compound  symmetry  system  functional  remark  result  experiment
Au2(SeO3)2(SeO4)  Cmc21  interstitial O  r2SCAN+rVV10 with HSE06 band edges  -  (+/0) thermodynamic transition level above the valence band edge 2.33 eV; (+/0) thermodynamic transition level below the conduction band edge 0.34 eV  -
CaWO4  I41/a  interstitial O  r2SCAN with HSE06 band edges  further charges may be stable  (+/0) thermodynamic transition level above the valence band edge 1.12 eV; (+/0) thermodynamic transition level below the conduction band edge 4.57 eV; (-/2-) thermodynamic transition level above the valence band edge 3.21 eV; (-/2-) thermodynamic transition level below the conduction band edge 2.48 eV  -
BiInS3  Pnma  vacant sulfur site, on the 4c site with fractional coordinates (0.5, 0.25, 0.12)  r2SCAN+rVV10 with HSE06 band edges  further charges may be stable  (2+/0) thermodynamic transition level above the valence band edge 1.78 eV; (2+/0) thermodynamic transition level below the conduction band edge 0.39 eV  -
In2O(PO4)  P-1  substitutional fluorine impurity at the oxygen site, 2i position, fractional coordinates 0.26, 0.99, 0.04  r2SCAN with HSE06 band edges  -  (+/0) thermodynamic transition level above the valence band edge 3.29 eV; (+/0) thermodynamic transition level below the conduction band edge 0.06 eV  -
Sr2TiO(PO4)2  Cc  substitutional holmium impurity at the strontium site, 4a (0, 0.38, 0.5)  r2SCAN with HSE06 band edges  further charges may be stable; 4f levels left out  (+/0) thermodynamic transition level above the valence band edge 3.45 eV; (+/0) thermodynamic transition level below the conduction band edge 1.09 eV  -
Ca6Bi2AsP  P21/c  substitutional carbon impurity at the phosphorus site  HSE06 hybrid DFT  further charges may be stable  (0/-) thermodynamic transition level above the valence band edge 0.61 eV; (0/-) thermodynamic transition level below the conduction band edge 0.76 eV  -
Y5ScN6  C2/m  substitutional zirconium impurity at the scandium site  r2SCAN with HSE06 band edges  Its formation energy is below zero at every Fermi level, so either the crystal takes up this defect in bulk, or a competing phase that would limit it isn't listed  (+/0) thermodynamic transition level above the valence band edge 1.07 eV; (+/0) thermodynamic transition level below the conduction band edge 0.00 eV  -
Ca3Ge2P4  P21/c  vacant phosphorus site, 4e Wyckoff site, (x, y, z) = (0.0, 0.56, 0.75)  DD-RSH-CAM  further charges may be stable  (+/0) thermodynamic transition level above the valence band edge 1.43 eV; (+/0) thermodynamic transition level below the conduction band edge 0.04 eV  -
Hg3Se2Cl2  I213  vacant chlorine site  DD-RSH-CAM  -  (+/-) thermodynamic transition level above the valence band edge 2.78 eV; (+/-) thermodynamic transition level below the conduction band edge 0.76 eV  -
HfZrO4  Pc  Zr vacancy, an ordered alloy  HSE06 hybrid DFT  the host may rearrange around v_Zr(-1); v_Zr can rearrange into a lower defect  (-/2-) thermodynamic transition level above the valence band edge 1.84 eV; (-/2-) thermodynamic transition level below the conduction band edge 3.74 eV  -
α-GaN  -  substitutional lithium impurity at the gallium site  r2SCAN meta-GGA  -  (+/0) thermodynamic transition level above the valence band edge -0.15 eV; (0/-) thermodynamic transition level above the valence band edge 0.26 eV; (-/2-) thermodynamic transition level above the valence band edge 0.72 eV  GaN (P63mc): defect level above the valence band 0.75 eV (for Li, acceptor)
Ruddlesden-Popper Sr2TiO4  I4/mmm  interstitial H  HSE06 hybrid DFT  -  (+/0) thermodynamic transition level above the valence band edge 3.52 eV; (+/0) thermodynamic transition level below the conduction band edge 0.00 eV  -